[transition-state theory on rev-vdW-DF2//r²SCAN+rVV10 (no better than guessing on published processes)] bare TiN(100) versus amorphous SiO2 with 4.1 OH per nm², initial uptake of (2,4-dimethylpentadienyl)(ethylcyclopentadienyl)ruthenium after the inhibitor acetic acid (100 Pa; a full layer wherever it stays), gas-phase precursor at a pressure of 10 Pa (remark: this method missed its lab check on sticking probabilities; first steps on ideal surfaces, not a film's selectivity; one patch of a glass that a learned potential made; the slab has a lower form; this approach missed its lab check on selectivity; uptake on SiO2 is rough; uptake on TiN(100) may be too low): lg of the uptake rate on TiN(100) relative to that on SiO2, at 150 °C = -51.1